With r2SCAN+D3(BJ)-ATM, we obtain for AgScSO5 (C2/c) (remark: doubtful: it includes the strain energy of another functional's geometry) an E_f of -2.0 eV/atom.